| crystal | space group | case | functional | remark | surface energy [J/m²] |
|---|---|---|---|---|---|
| Ti2Pd2Au(0 0 1) slab | Cmcm | - | r2SCAN | - | 1.6 |
| Li2Ni12Si7(10-10) slab | P-6 | no spin | r2SCAN | - | 1.8 |
| ordered MgTe0.75S0.25(1 0 1) slab | Pmm2 | - | r²SCAN+rVV10 | - | 0.6 |
| RbTl2Sn2(1 0 2) slab | I4/mmm | - | r²SCAN+rVV10 | - | 0.5 |
| DyIr2Si2(1 1 1) slab | P4/nmm | - | r2SCAN | - | 1.9 |
| Mn3Fe | Pmmm | (102) surface | r²SCAN+rVV10 | - | 2.2 |
| Li3Ni7P4 | C2/m | (40-1) surface, no spin | r2SCAN | - | 1.4 |
| Gd2PtAl6Si4(0001) slab | R-3m | - | r2SCAN | - | 0.9 |
| CsPrS2(0001) slab | P63/mmc | - | r²SCAN+rVV10 | may be polar | 1.3 |
| Ruddlesden–Popper Sr3Ti2O7(1 1 0) slab | - | - | r2SCAN | - | 1.1 |
| Ca2La2O5 | Cmce | (110) surface | r2SCAN | may be polar | 1.1 |
| ZrTiInN(10-11) slab | P-3m1 | - | r2SCAN | - | 1.6 |
| TlICl4(0 2 1) slab | Fddd | - | r2SCAN | - | 0.1 |
| DyFe2B2(1 1 1) slab | Fddd | - | r2SCAN | - | 2.0 |
| HgCd2S3(3 3 -1) slab | Cc | - | r²SCAN+rVV10 | - | 0.5 |
| HfPtAu(1 1 0) slab | P4/nmm | - | r2SCAN | - | 1.6 |
| Sc5AsSe5(2 0 -1) slab | C2/m | - | r²SCAN+rVV10 | - | 0.7 |
| SrZnF4 | I41/a | (112) surface | r2SCAN | - | 0.6 |
| ordered Mg0.75Cd0.25Se(1 0 0) slab | Pmn21 | - | r2SCAN | - | 0.5 |
| Sc2Ni3Be | R-3m | (01-15) surface, no spin | r2SCAN | - | 1.8 |
| Bi3TiNbO9(1 0 -1) slab | P21 | - | r²SCAN+rVV10 | - | 1.0 |
| SrZnPF | P4/nmm | (102) surface | r2SCAN | - | 0.6 |
| Sc3Pd2In3 | P-62m | (30-31) surface | r2SCAN | - | 1.3 |
| SiSe(0 1 0) slab | Pmna | - | r2SCAN | - | 0.0 |